Simulation summary

Crystal	Space group	Case	Theory	Remark	Result
grain boundary diffusion of Nb along the Σ5 (210)[001] symmetric tilt grain boundary in fcc Rh	-	-	PBEsol	the same calculation in r2SCAN missed its lab check	segregation energy, E_seg, with respect to the most stable bulk site in Rh (negative for attraction) -0.17 eV
α-cristobalite SiO2(101) with 4.9 single silanols per nm²	-	band of the Si-H stretch of SiH bonded to two N and O (one mode per cell) at the reacting site after the step Hf-O-H* + SiH(NMe2)3 → Hf-O-SiH(NMe2)2* + HNMe2 (earlier: HfCl4 binds at O-H and loses Cl as HCl, then H2O replaces the grafted group's Cl with OH, releasing HCl (three times)), 1.6 nm² cell	PBEsol	not checked against measurements; the product may have lower forms	integrated IR absorption intensity per cell, polarised along the surface normal 39 km/mol
Ga-Zn-O in the amorphous phase (Ga:Zn at. ratio 1:5)	-	O atom (neighbours Zn at 1.93 Å (which has 4 O), Zn at 1.94 Å (4 O), Zn at 1.96 Å (4 O), Zn at 2.06 Å (5 O); 3.55 Å from the defect) at an O vacancy (charge 0; the missing O was bonded to 4 Zn; nearest metals Zn at 1.5 Å, Zn at 1.6 Å, Zn at 2.3 Å, Zn at 2.4 Å and Zn at 3.6 Å), 1 eV broadening, energy scale calibrated to ZnO's measured peak	r2SCAN with a full core hole	such values missed their lab check; a learned potential made the glass	O K-edge XANES onset energy at σ = 0.25 Mb 531.92 eV; intensity-weighted mean energy of the O K-edge absorption (528–548 eV) 538.79 eV; location of the 1st of 2 maxima in the O K-edge absorption cross-section 534.7 eV; absorption peak position E_peak at the O K edge (peak 2 of 2) 537.0 eV
H_i defect in amorphous In-Sn oxide, cation ratio In:Sn = 5:1	-	-	HSE06 (relaxed in HSE06)	a learned potential made the glass; not checked against measurements; the RPA puts such levels lower in energy	s.d. across samples of the charge transition level (CTL) for +1/-1 (each charge at its own lowest-energy site, hydride-only data for charge -1) 0.12 eV
wurtzite GaN co-doped with Be (4.17% of cation sites) and Ge (4.17% of cation sites)	-	stress-free, one quasi-random Ga44Be2Ge2N48 cell	r2SCAN+rVV10	-	mean Z* of N normal to the c axis -2.62 e; average Born effective charge of N along the c axis -2.75 e
rhombohedral LaAlO3	R-3c	antimony on the aluminum site (Sb_Al), net spin 1 μB at charge +1 and 0 μB at charge 0	DD-r2SCAN	one charge is never the lowest (negative U); such values missed their lab check	vertical photoionisation energy for electron release from charge state 0 3.37 eV; vertical emission energy for recombination of a valence band hole with the defect in charge state 0 2.87 eV
Mg-substituted wurtzite BeO (25% cation-site substitution)	-	stress-free, one quasi-random Be36Mg12O48 cell, uniform polarization reversal through the layered hexagonal structure	PBEsol	the same calculation in r2SCAN+rVV10 missed its lab check; real films switch at far lower fields	Ec (intrinsic, max. path slope, forward) 37.2 MV/cm; Ec (intrinsic, max. path slope, backward) 35.1 MV/cm
Ta	P42/mnm	S trapped at a vacancy, the lowest of the inequivalent Ta sites, vacancies in equilibrium, under 1 bar of S2, if no compound forms	r2SCAN	not checked against measurements; beyond the dilute limit, so only a formal value	log₁₀ solubility of S (S/host atomic ratio) at 100 °C 10.4; log₁₀ solubility of S (S/host atomic ratio) at 400 °C 3.4; log₁₀ solubility of S (S/host atomic ratio) at 800 °C 0.2
planar-constrained hexagonal h-AlN with 4.17% of the cations replaced by Be and 4.17% by Ti	-	stress-free, one quasi-random Al44Be2Ti2N48 cell	r2SCAN+rVV10	-	ECN of N 4.6; average bond length lav of N 1.940 Å
bare Co(0001)	-	ordered monolayer of the phosphonic acid C10H6F17O3P (R-PO(OH)2 → RPO3H* + ½ H2, R = 1H,1H,2H,2H-perfluorodecyl), 3.81 molecules per nm², 2 per cell	r2SCAN+rVV10 on rev-vdW-DF2 geometries	not checked against measurements	SAM formation energy per molecule vs the unfunctionalized surface and gas-phase precursor (negative if exothermic) -2.72 eV; surface work function prior to functionalisation 5.12 eV
InP	-	pair made of an interstitial hydrogen atom and boron on the indium site (H_i–B_In), charge +1, C3v symmetry, local vibrational mode: the 4th highest of 10	r2SCAN	-	mode kinetic energy fraction on the defect B 0.79; squared amplitude of the normalized mass-weighted eigenvector on a P atom 1.97 Å from the defect B, largest of 3 such values 0.07; fraction of the mode's kinetic energy on a P atom 1.97 Å from the defect's B atom (2nd largest fraction among 3 such atoms) 0.07; 3rd highest kinetic energy distribution (KED) fraction among the 3 phosphorus atoms 1.97 Å from the defect's boron 0.07; tilt of the defect B atom's oscillation direction away from ⟨111⟩ 0 deg
HfO2/SiO2 on (001) Si0.75Ge0.25 coherently strained to silicon	-	added Al atom (bonded to 1 O at 1.70 Å, 1 Si at 2.37 Å and 1 Ge at 2.39 Å; 0.7 Å into the Si0.75Ge0.25 from the Si0.75Ge0.25/SiO2 interface at the channel's upper face) at a Si dangling bond (backed by one Ge, one O and one Si) with Al in place of the Si (charge 0; 0.7 Å into the Si0.75Ge0.25 from the Si0.75Ge0.25/SiO2 interface at the channel's upper face) in a stack	r2SCAN ΔSCF on HSE06 geometries	atoms' shifts narrowly missed their lab check; one small model of the interface; the alloy is an ordered stand-in	Al 2p BE referenced to the Si0.75Ge0.25 VBM (calibrated to a single experimental peak) 73.58 eV
Ti(CH3)Cl3 adsorbate on gamma-TiAl(110) (Al termination) precovered with Cl at 8.8 nm⁻²	-	1.37 nm² cell	r2SCAN+rVV10//rev-vdW-DF2	the same calculation in rev-vdW-DF2 missed its lab check on clean surfaces; the surface itself rearranges; the layer rearranges into a lower form than its reference; an adsorbed state may be short-lived; the search may have missed a lower arrangement of the layer; may include a further rebuilding of the surface; the layer is metastable; the slab's lower magnetic state isn't used	chemisorption or physisorption energy (negative if bound) -0.46 eV
amorphous Al2O3 capacitor with TaN(001) electrodes	-	Ta atom (bonded to 6 N at 2.13 to 2.30 Å; 4.4 Å into the electrode from the electrode's outer plane) in a stack	PBEsol ΔSCF on r2SCAN geometries	atoms' shifts narrowly missed their lab check; one small model of the interface; the stack has a lower, rebuilt form	Ta 4f binding energy relative to gas-phase TaF5 (solid referenced to the Fermi level, gas to the vacuum level) -11.36 eV; Ta 4f CLS vs. mean BE inside the electrode -0.02 eV; initial-state Ta 4f binding-energy shift with respect to the average line position in the electrode interior -0.02 eV; screening part of the Ta 4f XPS chemical shift, measured from the mean peak position inside the electrode 0.00 eV
a free-standing (011) film of 8 cation layers cut from monoclinic (P21/c) Hf0.5Zr0.5O2	-	Hf and Zr in alternate planes, with 3 NH3 taken up on each face per 38 Å² cell	r2SCAN+rVV10	not checked against measurements	surface energy σ (mean of both faces, relative to the crystal and free NH3 at 0 K) 0.33 J m-2; ΔE vs. bulk m-phase (P21/c) and free NH3 at 0 K 97.2 meV per cation; mean NH3 uptake energy per molecule, relative to the adsorbate-free film (negative if downhill) -1.218 eV
the reaction CoCl2* + Si* → CoCl* + SiCl* on Co/Si-terminated CoSi(100) precovered with 13.7 Si per nm²	-	1.17 nm² cell	harmonic transition-state theory on optB88-vdW//rev-vdW-DF2	the same calculation in rev-vdW-DF2 missed its lab check on clean surfaces' barriers; it may split as it lands; the surface itself rearranges; the barrier may be too high, as the path starts above the reactants' lowest state; a lower path, on which other bonds change too, may exist; the path may rise further; the barrier may be too low, as DFT didn't follow the whole path; only an estimate, as no saddle converged	base-10 logarithm of the per-site forward rate constant in s⁻¹ at 200 °C and unit coverages 1.3; base-10 logarithm of the per-site forward rate constant in s⁻¹ at 300 °C and unit coverages 3.4; base-10 logarithm of the per-site forward rate constant in s⁻¹ at 400 °C and unit coverages 4.9
bare Mo(110)	-	C atom (bonded to 3 H and C; one of 2 alike) of intact adsorbed Hf(MeCp)2Me(OMe), coverage 0.65 per nm²	r2SCAN+rVV10	partly dissociated, with a bond stretched by over 18%; at best metastable, as a reacted form is lower	C-H bond length (min) 1.09 Å; length of the longest carbon–hydrogen bond 1.11 Å; internuclear distance of the carbon-carbon bond 1.48 Å; perpendicular height above the outermost heavy atom of the adsorbate-free substrate 3.0 Å
O_i close to the Ge(001)–HfO2 boundary	-	0.5 Å into the Ge from interface 1, the upper (001) face of Ge against HfO2, bonded to 2 Ge at charge +2, bonded to 1 Ge + 1 Hf at charge -2	TASK	one site in one model; a metastable level in HSE06; includes a wider rearrangement of the stack; not converged with the cell's size; the same calculation in HSE06 missed its lab check	(+2/+1) charge transition level above the Ge VBM 0.46 eV
fully H-covered Ge(111) (one terminal H per top Ge)	-	Mo atom (in ClMoO2; bonded to 2 O and Cl, and to Ge of the surface) of the adsorbed product of the step Ge-H* + MoO2Cl2 → Ge-MoO2Cl* + HCl, coverage 0.80 per nm²	PBEsol ΔSCF on r2SCAN+rVV10 geometries	its lab check passed, but had no case like this; its calibration, in a metal, may not carry over; the product may have lower forms; less sure, as electrons probably drifted into a level that the hole pulls down; less sure for a transition metal in a compound	Mo 3d5/2 binding energy (referenced to the vacuum level of the adsorbate-free surface, calibrated to one measured line) 235.03 eV
Sc-doped monoclinic Hf0.25Zr0.75O2 (P21/c) with Sc on 12.5% of cation sites and charge-compensating vacancies on 3.12% of O sites	-	stress-free, one quasi-random Zr21Hf7Sc4O62 cell	PBEsol	not checked against measurements	shortest axis of the pseudocubic unit cell 5.137 Å; second-longest pseudocubic lattice parameter 5.179 Å; longest pseudocubic axis 5.285 Å
6-cation-layer rutile (P42/mnm) GeO2(110) slab in vacuum	-	2×1 cell, bare, doped with 2 Sc for Ge and 1 O vacancy per 36 Å² cell, dopants in the second cation layer	r2SCAN+rVV10	this method missed its lab check	ΔE_seg from the slab center, negative if favorable -0.270 eV per Sc
substitutional Zr at the Si site 1.4 Å below the Si-terminated (011) surface of MnP-type RhSi	-	axes b < a < c	rev-vdW-DF2	this method missed its lab check on pure metals; a whole plane shifted sideways, so it may depend on the slab's size; reference state: a whole plane shifted sideways, so it may depend on the slab's size	ΔE_seg (this site minus the equivalent site at 4.2 Å depth) -0.09 eV
the reaction Ni(iPr-amd)2(g) + 2 SiH3N(CH3)2(g) → NiSi2(s) + 7 C2H4(g) + 6 HCN(g) + 9 H2(g)	-	iPr-amd: N,N'-diisopropylacetamidinate	RPBE//rev-vdW-DF2	this method missed its lab check, putting depositions too far uphill	electronic energy change of the reaction, ΔE 12.43 eV; ΔG_rxn (200 °C, each gas at 1 bar) -3.15 eV; ΔG_rxn (300 °C, each gas at 1 bar) -5.88 eV; ΔG_rxn (400 °C, each gas at 1 bar) -8.61 eV
Ru(0001)-(2×2) with 0.25 ML of O in hcp sites	-	intact adsorbed CH2F2, coverage 0.99 per nm²	r2SCAN on r2SCAN+rVV10 geometries	-	work function after adsorption 5.06 eV
AlN(10-10) surface with one terminal Al-F bond per top-layer Al and one terminal N-H bond per top-layer N	-	etch step *AlF + *N + HF(g) + H2O(g) → *AlF-F + *N-H + H2O(g), where F is shared with Al (HF splitting its H-F bond over AlF and N, with H2O as the proton's relay), 0.93 nm² cell	transition-state theory on RPBE//r2SCAN+rVV10	not checked against measurements	log₁₀ of the surface reaction rate constant k (s⁻¹) from the adsorbed state at 25 °C -38.7; log₁₀ of the surface reaction rate constant k (s⁻¹) from the adsorbed state at 250 °C -17.6; log₁₀ of the surface reaction rate constant k (s⁻¹) from the adsorbed state at 600 °C -6.4
In-Ga-Zn oxide (amorphous, 4:1:1 metal atomic ratio)	-	Ga atom (bonded to 5 O; 3.87 Å from the defect) at an O vacancy with one H 4.1 Å away (charge -1; as H on metal; the missing O was bonded to 3 In and 1 Ga; the metals nearest to the vacant site are In at 1.6 Å, In at 1.7 Å, In at 2.5 Å, In at 3.3 Å and In at 3.4 Å)	LAK on r2SCAN geometries	such values missed their lab check; a learned potential made the glass; it may ionize in a larger cell; metals trap two of the electrons, and in HSE06 such forms are almost never as stable as charge +1	⁷¹Ga quadrupole coupling constant (C_Q) 14.5 MHz
*Ir(CH2CHCH2)2 + *H → *Ir(CH2CHCH2) + *CH3CHCH2 on Ir(100)	-	-	rev-vdW-DF2	this method missed its lab check; only an estimate, as no saddle converged	transition-state energy relative to the separately adsorbed reactants 1.37 eV
sapphire (Al2O3)	-	pair made of an aluminum vacancy defect and hafnium on the aluminum site (Vac_Al–Hf_Al), charge -1, spin 1/2, about C1 symmetry, nucleus: Al with 6 O at 1.83 to 1.96 Å, 1.87 Å from the atom with the most spin	DD-PBE0 on HSE06 geometries	-	aluminum-27 nuclear quadrupole coupling eQV_zz/h -2.03 MHz; net spin within the atom's Voronoi cell -0.007 electrons
amorphous SiO2 on an amorphous InGaZnO4 substrate	-	Ga atom (bonded to 3 O at 1.86 to 1.91 Å and 1 N at 1.87 Å; bonded to the added N; 2.6 Å into the amorphous InGaZnO4 from the interface) at an O vacancy with added N (charge -1; 1.3 Å into the amorphous InGaZnO4 from the interface) in a stack	HSE06	one small model of the interface	IAO partial charge on Ga in the ground state 0.97 e
pristine Ni(111)	-	ordered monolayer of the sulfonic acid C12H26O3S (R-SO3H → RSO3* + ½ H2, R = dodecyl)	BEEF-vdW on rev-vdW-DF2 geometries	not checked against measurements; a small difference, which magnifies errors	energy change per molecule added on taking the packing density from 3.21 to 3.85 per nm² (negative if energy is released) -0.3 eV; energy change per molecule added on taking the packing density from 3.85 to 4.81 per nm² (negative if energy is released) -2.6 eV
aminated monoclinic HfO2(001), with 3.8 bridging NH2 and 3.8 bridging OH per nm²	-	Hf atom (in C8H25HfN4; bonded to 4 N, and to O and N of the surface) of reacted Hf(NMe2)4 (turned into C8H25HfN4 (with H from the slab, on N and O)), coverage 0.95 per nm²	HSE06 ΔSCF on r2SCAN+rVV10 geometries	its lab check passed, but had no case like this; the surface is metastable, as it has a lower form; other products may be lower; less sure for a transition metal in a compound	XPS chemical shift of Hf 4f7/2 from the substrate component -0.77 eV
one Si atom on free-standing graphene with a single C vacancy	-	-	rev-vdW-DF2 on r2SCAN+rVV10 geometries	barely checked against measurements	energy relative to an adatom on the pristine sheet, at its deepest site -7.79 eV